Simulation summary

When a recoiling Si atom in Si in Fd-3m (bonded to 4 Si, 144-atom cell at 0 K, kicked about 3° off [-2-1-1], 59° from pointing at a bonded neighbour, on a line that passes 0.8 Å from the Si atom 4.4 Å ahead, one trajectory after a recoil of 11.9 eV) is calculated with r2SCAN molecular dynamics, the potential energy increase ΔU with respect to the ideal lattice after 38.44 fs is 8.29 eV, the potential energy increase ΔU with respect to the ideal lattice after 57.99 fs is 9.22 eV and the potential energy increase ΔU with respect to the ideal lattice after 81.61 fs is 10.53 eV. When AlHCl2* → AlHCl* + Cl* on the Al-terminated Al3Ti(110) surface is calculated with harmonic transition-state theory on optB88-vdW//rev-vdW-DF2 (remark: the same calculation in rev-vdW-DF2 missed its lab check on barriers), the lg(k_fwd/s⁻¹) at 200 °C is 9.4, the lg(k_fwd/s⁻¹) at 300 °C is 10.0, the lg(k_fwd/s⁻¹) at 400 °C is 10.5, the log10 of the reverse rate coefficient in s⁻¹ per surface site at 300 °C, for unit coverages of the reacting species is 12.2 and the base-10 logarithm of the reactive sticking coefficient at 300 °C is 0.0. We ran RPBE//r2SCAN+rVV10 on the etch step CCl4(g) → CCl3 (on 2 Co) + Cl (on 3 Co), where the CCl3 is held only through its Cl, with no bond from its C to the surface (CCl4 breaking its C-Cl bond) on clean Co(0001) surface (0.84 nm² surface cell) (remark: not checked against measurements; a far lower form of the product probably exists; a structure isn't fully relaxed) and found that its reaction energy referenced to the separated reactants is -0.06 eV. When Al2O3 in R-3c (corundum-type structure, in uniaxial strain normal to (11-20), lateral lattice held) is calculated with r2SCAN (remark: on a k-mesh that may miss the band edges), the calculated bandgap under a tensile strain of 0% is 7.19 eV, the calculated bandgap under a tensile strain of 1.2% is 6.98 eV, the calculated bandgap under a tensile strain of 3% is 6.67 eV, the calculated bandgap under a tensile strain of 6% is 6.15 eV, the calculated bandgap under a tensile strain of 9% is 5.66 eV and the calculated bandgap under a tensile strain of 12% is 5.19 eV. We ran r2SCAN ΔSCF on HSE06 geometries on an O atom (bonded to 1 H at 0.96 Å and 2 Hf at 2.10 to 2.15 Å; bonded to the added H; 0.5 Å into the monoclinic HfO2 from the interface) at interstitial H (charge +1; 0.4 Å into the amorphous SiO2 from the interface) in a stack of (001)-oriented monoclinic HfO2 on amorphous SiO2 (remark: atoms' shifts narrowly missed their lab check; one small model of the interface) and found that its ΔBE (O 1s, same atom, with defect minus without) is 2.72 eV. When the gas-phase dissociation NHMe⁺ (rearranged) → CH3 + NH⁺ (parent molecule: methylaminyl radical) is calculated with ωB97M-V//ωB97X-D3(BJ) (remark: not checked against measurements; a ground state's spin is unsure), the ΔE of dissociation at 0 K is 10.85 eV. When a Ga atom (with a share of the trapped electrons; neighbours O at 1.86, 1.87 and 1.94 Å; nearest metal In at 2.53 Å; 2.6 Å from the defect) at interstitial H (charge -1; as a hydroxyl; nearest metals Ga at 2.6 Å, In at 2.6 Å, In at 2.6 Å, In at 2.7 Å and In at 3.2 Å) in indium gallium oxide (amorphous, 1 In per 1 Ga) is calculated with r2SCAN (remark: a learned potential made the glass; it may ionize in a larger cell; metals trap two of the electrons, and in HSE06 such forms are almost never as stable as charge +1), the increase in s-electron count within the atomic sphere relative to the same atom without the defect is 0.11. We ran PBEsol on Pca2₁ Hf0.5Zr0.5O2 with 6.25% Y on cation sites, compensated by vacancies on 1.56% of O sites (one Hf15Zr15Y2O63 quasi-random supercell as a single-domain (111) film, equibiaxial strain of -3%, Voigt axes set with 1 on the long axis and 3 on the polarization vector counted from the fluorite structure) (remark: not checked against measurements) and found that its stress-form piezoelectric constant (e33) is -2.20 C m⁻², its stress-form piezoelectric constant (e31) is -0.41 C m⁻², its stress-form piezoelectric constant (e32) is -1.85 C m⁻², its stress-form piezoelectric constant (e15) is 0.02 C m⁻² and its stress-form piezoelectric constant (e24) is 0.92 C m⁻².